Compound & Space group & System & Functional & Remark & Result \\
\hline
GeSi10C & P3m1 & Ga(Si) (site 2 of 10), 1 of 40 replaced & DFT (LDA) & doubtful & total spin moment per cell 0.003 μB; max. atomic spin moment ms 0.000 μB \\
Heusler TaCo2Al & - & Y(Ta), 1 of 8 replaced & SOGGA11 & doubtful: it includes the strain energy of another functional's geometry & ΔE_sub 0.5 eV \\
TaNbNi & Fddd & - & DFT (r2SCAN) & - & enthalpy of formation -0.2 eV/atom \\
YZnAsO & R-3m & (11-20) face, thickness t = 9.8 Å & r2SCAN+D3(BJ)-ATM & - & electron affinity (EA) 2.8 eV \\
Cu3Au2Sn & C2 & - & DFT-PBEsol & - & enthalpy of formation 0.0 eV/atom \\
SrMoNiP2 & I-4m2 & (100) face, thickness t = 3.9 Å & DFT (r2SCAN) & - & valence band maximum below the vacuum level 4.0 eV \\
Mn23C6 & Fm-3m & Ge(C), 1 of 6 replaced & DFT-PBEsol & doubtful & DOS near EF (about ±0.4 eV) 1.127 states/eV per atom; DOS spin polarization near EF 5.37 %; total spin moment per cell 9.242 μB; max. atomic spin moment ms 1.810 μB \\
Ag3TeSeS2F & Cm & - & DFT (r2SCAN) & - & atomic volume 24 Å^3/atom \\
ScSbSeTe2 & C2/m & neutral Te(Se) (next to 6 Sb), cell size N_atoms = 30 & r2SCAN+D3(BJ) & - & mean outward displacement of first-shell atoms from the defect site 0.083 Å; maximum atomic displacement in the host lattice 0.088 Å \\
BeTlBr3 & C2/m & (001) face, thickness t = 21.7 Å & DFT (r2SCAN) & - & valence band maximum below the vacuum level 6.9 eV \\
Ta2WCu & P4/mmm & (110) face, thickness t = 11.5 Å & r2SCAN+SOC & - & E_vac − EF 4.8 eV \\
PtCoGe & - & (010)-oriented film, approximately 9 Å thick, indexed in the ordered unit cell, with Ru on the outermost Co sites & hybrid DFT (HSE06) & - & DOS near EF (about ±0.2 eV) 0.315 states/eV per atom; DOS spin polarization near EF 2.03 %; max. atomic spin moment ms 1.918 μB \\
Th2Al2C3 & Pnnm & Zr(Th), 1 of 8 replaced & hybrid DFT (HSE06) & - & DOS near EF (about ±0.4 eV) 0.075 states/eV per atom \\
AuAgGe4P4 & P2/c & - & DFT (r2SCAN) & - & mean separation ⟨d⟩ between silver and its 2 closest neighbors 2.563 Å \\
TiMo2S3Se3 & Cm & ultrathin sheet, 1-layer-thick film & DFT (LDA) & doubtful & valence band maximum below the vacuum level 6.1 eV \\
ordered In0.8Al0.2P0.6Sb0.4 & I-4m2 & (100) face, thickness t = 4.3 Å & hybrid DFT (HSE06) & - & surface energy σ 0.5 J/m^2 \\
In5N2P3 & Cm & neutral V(P) (site 3 of 3), cell size N_atoms = 30 & DFT (r2SCAN) & - & mean outward displacement of first-shell atoms from the defect site -0.178 Å; maximum atomic displacement in the host lattice 0.343 Å \\
KVCl6 & F-43m & (110) surface, 17.0 Å film & DFT-PBEsol & - & surface energy σ 0.0 J/m^2 \\
MnTa2S6 & C2/m & ultrathin sheet, 1-layer-thick film & r2SCAN+D3(BJ) & - & enthalpy of formation -1.0 eV/atom \\
FePt3Ga & C2/c & - & r2SCAN+rVV10 & - & DOS near EF (about ±0.2 eV) 0.409 states/eV per atom; DOS spin polarization near EF -24.71 %; max. atomic spin moment ms 3.413 μB \\
Zr2Mo3WO16 & P1 & - & DFT-PBEsol & - & atomic volume 13 Å^3/atom \\
CoAg2Ni6Cu6 & Fmm2 & - & EAM (force field) & - & bulk elastic modulus 125 GPa \\
ordered Cd0.2Hg0.8S0.2Te0.8 & Imm2 & (100) face, thickness t = 9.0 Å & HSE12s & - & electron affinity (EA) 4.1 eV \\
NbW3CN3 & P-6m2 & Sb(W), 1 of 9 replaced & DFT (r2SCAN) & doubtful & ΔE_sub 4.7 eV \\